Simulation summary

formula, space group, case, method, remark, result
Sc3As2S, C2/m, -, r2SCAN+rVV10, -, bulk elastic modulus 98 GPa
Li5Ti2V3O10, P-1, -, r2SCAN+U, without scattering by spins, "κph,a (300 K, r2SCAN+U BTE) 5.37 W/m·K; lattice contribution to the thermal conductivity along b at 300 K (Peierls–Boltzmann equation, r2SCAN with a Hubbard U correction) 6.45 W/m·K; c-axis lattice thermal conductivity at 300 K from the Boltzmann transport equation with r2SCAN+U 6.13 W/m·K; phonon thermal conductivity κph in the direction where it is highest, from the Boltzmann equation with r2SCAN+U at 300 K 6.58 W/m·K; average κL at 300 K without isotope scattering (r2SCAN+U, phonon BTE) 5.80 W/m·K"
Ge(SO4)2, C2/c, -, r2SCAN+rVV10, -, bulk elastic modulus 20 GPa
Mn2CrSbO6, R3, temperature: 300, Boltzmann equation in the hybrid HSE06, -, "phonon ⟨Γ/ω⟩ at 300 K (HSE06, BTE) 1.68 %; κC/(κP + κC) at 300 K (phonon BTE, HSE06) 2.87 %"
ZnCoF6, R-3, -, r2SCAN, -, largest site-resolved magnetic moment 3.34 Bohr magnetons; μ0M 0.00 T; ferromagnetic stabilization energy relative to the lowest competing magnetic order -23 meV per magnetic atom
antiperovskite Fe3NiN, -, -, r2SCAN, -, average volume per atom 10.7 Å^3/atom
NaGd4S5, I4/m, (001) surface, r2SCAN, -, vacuum work function 2.20 eV
Re4As5S4, F-43m, -, "r2SCAN, from the optical spectrum", -, conduction-electron plasma energy 1.64 eV